Calculated properties

According to r2SCAN+rVV10//rev-vdW-DF2, CH2CHCHCHO* → CH2CHCHCO* + H* on Rh(111) (remark: the same calculation in rev-vdW-DF2 missed its lab check; the slab's lower magnetic state isn't used) has an activation barrier from the adsorbed reactant of 0.28 eV.

According to RPBE//rev-vdW-DF2, CO adlayer on the Ru/Si-terminated RuSi(110) surface (CsCl structure) (slab area 0.97 × 10⁻¹⁴ cm² per cell) (remark: not checked against measurements) has a mean adsorption energy per adsorbate (negative if bound) (1.0 per nm²) of -1.40 eV, a mean adsorption energy per adsorbate (negative if bound) (4.1 per nm²) of -1.30 eV, a mean adsorption energy per adsorbate (negative if bound) (6.2 per nm²) of -1.22 eV, a mean adsorption energy per adsorbate (negative if bound) (8.2 per nm²) of -1.10 eV, a mean adsorption energy per adsorbate (negative if bound) (9.3 per nm²) of -0.92 eV and a mean adsorption energy per adsorbate (negative if bound) (10.3 per nm²) of -0.76 eV.

According to r2SCAN+rVV10, the band of the rock of CH3 bonded to Si (mixed with the bend of OH bonded to two Al; the highest in wavenumber of 3 such; 3 modes per cell) at the reacting site after the step O-H* + SiMe3Cl → O-SiMe3* + HCl on hydroxylated α-Al2O3(0001) surface with 15.3 bridging OH groups per nm² (computational cell 1.4 nm² in area) (remark: such values missed their lab check in r2SCAN+rVV10; the product may have lower forms) has a harmonic wavenumber of the band's lowest mode of 822 cm-1 and a harmonic wavenumber of the band's highest mode of 852 cm-1.

At the RPBE level, Pd grain-boundary diffusion in fcc Au along the Σ5 (310)[001] symmetric tilt boundary (remark: the same calculation in r2SCAN missed its lab check; may depend on the cell's width) shows a migration barrier of the Pd interstitial or interstitialcy (along [001]) of 0.44 eV and a migration barrier of the Pd interstitial or interstitialcy (along [1-30]) of 0.44 eV.

According to r2SCAN, an amorphous Al2O3/bixbyite In2O3(001) heterostructure containing a near-interface N_O center with extra H (at a depth of 0.1 Å from interface 1 in bixbyite In2O3) (remark: one site in one model; shallow levels aren't counted; the passivant doesn't stay bonded at the defect; includes a wider rearrangement of the stack) has a stable charge with the Fermi level at the VBM of bixbyite In2O3 of 4 e and a stable charge with the Fermi level at the CBM of bixbyite In2O3 of 0.00 e.

According to PBEsol, Ruddlesden-Popper-type Sr3Ti2O7 ((001) film at +1% biaxial strain, space group Fmm2, the ideal Ruddlesden-Popper cell's axes a ≤ b, single domain at 0 K and fixed strain) (remark: the same calculation in r2SCAN+rVV10 missed its lab check; functionals disagree on whether it's polar; the cell is polar, so this may be a frozen ferroelectric's response; its symmetry isn't settled) has a permittivity between fields of ±1 MV/cm (normal to the film) of 27.1, a polarization induced by 1 MV/cm (normal to the film) of 2.31 μC/cm² and an energy density stored at 1 MV/cm (normal to the film) of 1.16 J/cm³.

According to PBEsol, grain-boundary Ti in fcc Cu (Σ7 twist, (111) plane) (Γ = 1/1.16 atoms/nm²) (remark: only its sign in r2SCAN was checked against measurements) has a Rice-Wang change in the work of separation per solute atom (negative if embrittling) (solute at its most stable site on either fracture surface) of 0.04 eV.

At the ωB97M-V/SMD//B3LYP-D4 level, OH⁻-induced Si–O bond scission in Si(CH3)(OH)2–OSiH3 (low-k OSG cluster model) in aqueous solution (with 3 extra explicit water molecules and 1 M etchant, via an associative route) (remark: this method missed its lab check; the change with temperature is unreliable) shows a Gibbs energy barrier at 80 °C (largest rise from the reactants or any minimum reached first) of 64.4 kJ/mol and a log10 of the Eyring rate per bond in s⁻¹ (80 °C, 1 mol/L of etchant) of 3.3.

At the HSE06+rVV10 on r2SCAN+rVV10 geometries level, one Ni atom on defect-free freestanding single-layer 1T-SnS2 (remark: the same calculation in r2SCAN+rVV10 missed its lab check) shows a binding energy (at its deepest site, against the free atom, positive if bound) of 3.33 eV and an energy relative to the free atom (at the transition state for passing through) of -1.32 eV.

At the r2SCAN ΔSCF level, C on O's site next to a vacancy of O in HfZrO4 (Pc) (polar orthorhombic phase, Hf and Zr in alternate (001) planes, charge 0, on the O site with 2 Zr at 2.03 to 2.16 Å and 1 Hf at 2.13 Å and the O site with 2 Zr at 2.04 to 2.16 Å and 1 Hf at 2.13 Å, atom: O with 2 Hf at 2.09 to 2.15 Å and 1 Zr at 2.10 Å, 2.6 Å from the defect) (remark: such values missed their lab check) shows a core-level O 1s binding-energy shift (relative to the same site in the perfect crystal) of 0.25 eV, a core-level O 1s binding-energy shift (relative to the mean over O's sites in the perfect crystal) of 0.03 eV, an initial-state part of the O 1s shift (relative to the same site in the perfect crystal) of 0.31 eV and a final-state (screening) part of the O 1s shift (relative to the same site in the perfect crystal) of -0.06 eV.

At the LDA level, perovskite CaTiO3 with 4 Ti replaced by Sn in a supercell of 8 formula units (one quasirandom arrangement, vanishing stress tensor, sp. gr. P1, pseudocubic directions labeled so that a ≤ b ≤ c) (remark: the same calculation in PBEsol on the r2SCAN+rVV10 structure missed its lab check) shows an optical permittivity along a of 5.00, an optical permittivity along b of 5.00 and an optical permittivity along c of 5.00.

At the ωB97M-V//ωB97X-D3(BJ) level, the gas-phase dissociation PH(tBu)⁺ (rearranged) → P(tBu)⁺ (rearranged) + H (remark: not checked against measurements) shows a dissociation energy at 0 K of 3.58 eV.